First-principles data

Sc₂CuS, film, in (110) orientation,, around 10 Å in thickness, indices relative to the ordered structure's axes, outermost Sc exchanged for Al
functional: r²SCAN
WF: 3.8 eV

SrIrNiZn, film, in (112̄0) orientation,, thickness ≈ 8 Å, Ru substituted for the outermost Ir
functional: PBEsol
WF: 3.8 eV

Nb₂WSe₂Te₄ [P3m1], W_Te⁰ (site 3 of 4), relative to the pure elements, supercell of 36 atoms
functional: vdW-DF-cx
remark: doubtful: it includes the strain energy of another functional's geometry
energy of formation: 3.2 eV

rhombohedral molybdenum disulphide, Bi_Mo, substituted fraction x = 1/12
functional: r²SCAN
remark: doubtful: it includes the strain energy of another functional's geometry
energy of substitution: 5.9 eV